Q: What does r²SCAN+U give for ZnAlVO4 in Imma?
A: The Al–O nearest-neighbor distance is 1.92 Å, the Zn–O nearest-neighbor distance is 1.97 Å and the V–O nearest-neighbor distance is 1.99 Å.

Task: estimate the r²SCAN result for TaNiRuPd in Pmmm.
Answer: Ni–Pd nearest-neighbor distance 2.63 Å and Ta–Ru nearest-neighbor distance 2.63 Å